Simulation summary

oxygen vacancy near the a-Al2O3/a-InGaZn4O7 interface, 2.6 Å into the amorphous InGaZn4O7 from interface 2, total charge +2, reaction: H in the O vacancy + H on a nearby anion → the vacancy + H2 / r2SCAN + transition-state theory with a kT/h prefactor (remark: one path at one site in one model; the reactants have a lower arrangement; not checked against measurements) / common logarithm of the forward rate coefficient in s⁻¹, with zero-point correction, at 125 °C 9.6 / common logarithm of the forward rate coefficient in s⁻¹, with zero-point correction, at 400 °C 11.2
bare Cu(111) slab, reacted SnCl4 (split into Cl2Sn (on Cu) and 2 × Cl (on Cu)), coverage 1.14 per nm² / r2SCAN on r2SCAN+rVV10 geometries (remark: other products may be lower) / work function Φ of the adsorbate/substrate system 4.86 eV
amorphous InGaZnO4 (a-InGaZnO4), O atom (bonded to 2 In and 1 Ga; 2.99 Å from the defect) at interstitial H (charge -1; as H on metal; nearest metals Zn at 1.7 Å, In at 1.9 Å, Zn at 2.7 Å, In at 2.9 Å and Ga at 3.3 Å) / HSE06 on r2SCAN geometries (remark: such values missed their lab check; a learned potential made the glass; usually not the lowest form at this charge; includes a lasting rearrangement of the glass) / ¹⁷O QCC (C_Q) 6.10 MHz
Sn-doped GaN (P63mc, 6.25% of Ga sites substituted, 2.7×10²¹ cm⁻³), periodic array of neutral dopants, at the undoped r2SCAN lattice, no spin-orbit coupling / TASK on r2SCAN geometries (remark: not checked against measurements) / ΔE_VBM (doped minus undoped, host cores aligned) -0.075 eV / remaining spectral weight at the top of the valence band 97 % / projection of the VBM state onto Sn 0.8 % / dopant-induced CB edge shift (host-core reference) -0.419 eV / Bloch character retained by the conduction band edge 93 % / atom-projected weight of Sn at the conduction band edge EC 8.1 %